Computed values

## clean Co(0001), surface Co atom (bonded to 9 Co, and to C of the adsorbate; level with the adsorbate-free surface's top heavy atom; one of 3 alike) beside the adsorbed product of the step SiMe3* → SiMe2* + Me* (earlier: SiMe3(NMe2) dissociates at its bond to NMe2), θ = 1.19 nm⁻²
r2SCAN on r2SCAN+rVV10 geometries results
remark: the product may have lower forms
atoms-in-molecules (AIM) charge on Co in the ground state: 0.10 e
Bader charge on core-ionised Co, counting the hole's positive charge: -0.01 e
ground-state local spin moment of Co: 1.79 μB
μ_spin(Co) with the core hole: 0.47 μB